Calculated properties

Compound & Space group & Case & Method & Remark & Result \\
\hline
CaInVF6 & P312 & - & optPBE-vdW & - & magnetization M 0.22 μ_B/atom \\
LuFeNS & P4/mmm, No. 123 & - & PBEsol+SOC & not the ground state & magnetization M 0.82 μ_B/atom \\
Mn2BiSb3 & Fmm2, No. 42 & on the lattice of Ti2BiSb3 & MS1 & - & magnetization M 1.16 μ_B/atom \\
VCoGe & P-43m, No. 215 & - & LAK & doubtful: it includes the strain energy of another functional's geometry & configurational energy (F-43m ordering taken as zero) 304.6 meV atom⁻¹ \\
MgLa2SnO6 & R-3 & - & GGA-PBEsol & - & effective mass of electrons 0.69 m_0 \\
Ru4CoPtAl6 & P4/mmm, No. 123 & - & r²SCAN & - & E_f -0.78 eV per atom \\
Mn2Co5 & R-3m, No. 166 & - & r²SCAN & - & magnetization M 2.26 μ_B/atom \\
cinnabar-type mercury oxide & - & +0.75% biaxial strain in the (10-10) plane & r²SCAN-L & - & effective mass of electrons 1.78 m_0 \\
LaY2RhPd2In3 & Amm2, No. 38 & - & r²SCAN & - & R at 589 nm 46.13 %; real part of the complex refractive index at 589 nm 2.874; extinction coefficient at 589 nm 2.516; real part of the complex refractive index at 193 nm 1.174; extinction coefficient at 193 nm 1.779 \\
full-Heusler FeCo2Ge & - & -3% biaxial strain in the (110) plane & DFT-LDA & doubtful: the average over energy may be far from the value at the Fermi level itself, and can even change the other way & average DOS within approximately ±0.2 eV of the Fermi level 1.328 states/eV per atom \\
PtZn & Pmmn, No. 59 & - & r²SCAN & - & E_f -0.48 eV per atom \\
Ba2Ca2AsBiS & I4mm, No. 107 & - & MACE-MPA-0+D3(BJ) (machine-learned potential) & - & E_f -1.37 eV per atom \\
K3MgZn2As3O12 & C2, No. 5 & - & PBEsol0 & - & computed E_g 5.86 eV \\
Co4PtCu & P-6 & - & vdW-DF2 & - & magnetization M 1.14 μ_B/atom \\
PdNi2Si6 & I4/mmm, No. 139 & - & WC & - & average DOS within approximately ±0.2 eV of the Fermi level 0.322 states/eV per atom \\
SrBi2S4 & Cmcm, No. 63 & - & r²SCAN+D3(BJ) & - & total energy with respect to the R3m structure -241.5 meV atom⁻¹ \\